crystal  symmetry  theory  result
cubic BiRhS  P213  HSE  valence-band Nv*K* at the HSE06 level 5.9; HSE06 hole effective mass along the lightest direction 0.39 mₑ; maximum effective mass of holes over all directions with the HSE06 hybrid functional 0.39 mₑ; min[E_VB1(k) − E_VB2(k)] for the top two valence bands near the VBM (HSE06) 0.41 eV; assured hole complexity factor calculated with the HSE06 hybrid functional 5.9; assured HSE06 hole DOS effective mass 1.27 mₑ
tetragonal AgZn2GaSe4  I-42m  HSE  valence-band Nv*K* at the HSE06 level 1.1; HSE06 hole effective mass along the lightest direction 0.67 mₑ; maximum effective mass of holes over all directions with the HSE06 hybrid functional 0.81 mₑ; min[E_VB1(k) − E_VB2(k)] for the top two valence bands near the VBM (HSE06) 0.00 eV; assured hole complexity factor calculated with the HSE06 hybrid functional 1.1; assured HSE06 hole DOS effective mass 0.80 mₑ
monoclinic Sr3Ga2As4  C2/c  HSE  valence-band Nv*K* at the HSE06 level 1.2; HSE06 hole effective mass along the lightest direction 0.16 mₑ; maximum effective mass of holes over all directions with the HSE06 hybrid functional 0.60 mₑ; min[E_VB1(k) − E_VB2(k)] for the top two valence bands near the VBM (HSE06) 0.35 eV; assured hole complexity factor calculated with the HSE06 hybrid functional 1.2; assured HSE06 hole DOS effective mass 0.35 mₑ
orthorhombic calcium scandate (CaSc2O4)  Cmce  HSE  valence-band Nv*K* at the HSE06 level 4.6; HSE06 hole effective mass along the lightest direction 0.72 mₑ; min[E_VB1(k) − E_VB2(k)] for the top two valence bands near the VBM (HSE06) 0.06 eV; assured hole complexity factor calculated with the HSE06 hybrid functional 3.1; assured HSE06 hole DOS effective mass 3.80 mₑ
orthorhombic silver(III) oxide (Ag2O3)  Fdd2  HSE  valence-band Nv*K* at the HSE06 level 1.0; HSE06 hole effective mass along the lightest direction 1.60 mₑ; maximum effective mass of holes over all directions with the HSE06 hybrid functional 3.54 mₑ; min[E_VB1(k) − E_VB2(k)] for the top two valence bands near the VBM (HSE06) 0.09 eV; assured hole complexity factor calculated with the HSE06 hybrid functional 1.0; assured HSE06 hole DOS effective mass 2.01 mₑ
γ-magnesium orthogermanate  -  HSE  valence-band Nv*K* at the HSE06 level 2.9; HSE06 hole effective mass along the lightest direction 2.68 mₑ; maximum effective mass of holes over all directions with the HSE06 hybrid functional 2.68 mₑ; min[E_VB1(k) − E_VB2(k)] for the top two valence bands near the VBM (HSE06) 0.00 eV; assured hole complexity factor calculated with the HSE06 hybrid functional 2.7; assured HSE06 hole DOS effective mass 4.63 mₑ
cubic RhAsS  P213  HSE  valence-band Nv*K* at the HSE06 level 7.0; HSE06 hole effective mass along the lightest direction 0.39 mₑ; maximum effective mass of holes over all directions with the HSE06 hybrid functional 0.39 mₑ; min[E_VB1(k) − E_VB2(k)] for the top two valence bands near the VBM (HSE06) 0.12 eV; assured hole complexity factor calculated with the HSE06 hybrid functional 7.0; assured HSE06 hole DOS effective mass 1.41 mₑ
tetragonal AgZn2InS4  I-42m  HSE  valence-band Nv*K* at the HSE06 level 2.9; HSE06 hole effective mass along the lightest direction 0.71 mₑ; maximum effective mass of holes over all directions with the HSE06 hybrid functional 0.95 mₑ; min[E_VB1(k) − E_VB2(k)] for the top two valence bands near the VBM (HSE06) 0.01 eV; assured hole complexity factor calculated with the HSE06 hybrid functional 2.9; assured HSE06 hole DOS effective mass 1.58 mₑ
orthorhombic Ba2ZnSb2  Ibam  HSE  valence-band Nv*K* at the HSE06 level 1.5; HSE06 hole effective mass along the lightest direction 0.35 mₑ; maximum effective mass of holes over all directions with the HSE06 hybrid functional 0.60 mₑ; min[E_VB1(k) − E_VB2(k)] for the top two valence bands near the VBM (HSE06) 0.02 eV; assured hole complexity factor calculated with the HSE06 hybrid functional 1.5; assured HSE06 hole DOS effective mass 0.62 mₑ
cubic BiIrS  P213  HSE  valence-band Nv*K* at the HSE06 level 5.9; HSE06 hole effective mass along the lightest direction 0.40 mₑ; maximum effective mass of holes over all directions with the HSE06 hybrid functional 0.40 mₑ; min[E_VB1(k) − E_VB2(k)] for the top two valence bands near the VBM (HSE06) 0.27 eV; assured hole complexity factor calculated with the HSE06 hybrid functional 5.9; assured HSE06 hole DOS effective mass 1.30 mₑ
chalcopyrite BeSnAs2  I-42d  HSE  valence-band Nv*K* at the HSE06 level 0.8; HSE06 hole effective mass along the lightest direction 0.30 mₑ; maximum effective mass of holes over all directions with the HSE06 hybrid functional 0.40 mₑ; min[E_VB1(k) − E_VB2(k)] for the top two valence bands near the VBM (HSE06) 0.08 eV; assured hole complexity factor calculated with the HSE06 hybrid functional 0.8; assured HSE06 hole DOS effective mass 0.29 mₑ
chalcopyrite MgSnP2  -  HSE  valence-band Nv*K* at the HSE06 level 1.1; HSE06 hole effective mass along the lightest direction 0.52 mₑ; maximum effective mass of holes over all directions with the HSE06 hybrid functional 0.67 mₑ; min[E_VB1(k) − E_VB2(k)] for the top two valence bands near the VBM (HSE06) 0.05 eV; assured hole complexity factor calculated with the HSE06 hybrid functional 1.1; assured HSE06 hole DOS effective mass 0.66 mₑ